Cl bound to the Ti vacancy in Ti2CN (I41/amd, #141) (Cl site with 5 Ti, 4 C, 5 N neighbours, displaced host C atoms) was studied in r2SCAN (remark: not checked against measurements; the lowest interstitial has a host atom off its site, which may take a high barrier to reach; in the undisturbed crystal it would dissolve less, bind to vacancies much more strongly and perhaps move faster; the small cell strains the interstitial, raising its energy), where its Eb of interstitial Cl to the vacancy (no ZPE, Eb > 0 for attraction) equals 5.62 eV and its E_bind(Cl_i–vacancy) incl. ZPE (attraction positive) equals 5.63 eV.